{"compound": "Cs2N4WZr", "space_group": "I-4, no. 82", "method": "HSE06", "calculated band gap [eV]": 2.99}
{"compound": "BiCa2", "space_group": "P-62m, no. 189", "method": "r2SCAN+rVV10", "calculated band gap [eV]": 0.00}
{"compound": "O9SrTh4", "space_group": "I-4, no. 82", "method": "r2SCAN", "calculated band gap [eV]": 3.71}
{"compound": "calcite-type AlBO3", "space_group": "R-3c", "method": "an optimally tuned hybrid", "calculated band gap [eV]": 9.84}